Computed values

hydrogenated amorphous carbon with 36 atomic percent hydrogen (simulated as C96H54), reaction C=C + HBr → C(Br)-CH of one molecule with one C=C bond, at one 1.34 Å bond picked as typical, with the attacked C bonded to 1 H and 2 C, and the double bond's other C to 3 C at angles of 113° and 127° to the bond, with the molecule beside it, before it reacts by r2SCAN+rVV10 (remark: the glass is a bond-switching model) => distance from the attacked C to the double bond's other C 1.34 Å, C–Br distance (attacked atom to the molecule's Br) 4.09 Å, Br–H distance (Br from the molecule, H the transferred atom) 1.45 Å, distance from the double bond's other C to the transferred H 2.68 Å